Computed values

PET-OMAD-S (machine-learned potential) gives luzonite Ga$_3$AlAs$_4$ in P$\bar{4}$3m, #215 (at 6 GPa) a volume of 21 Å³ per atom.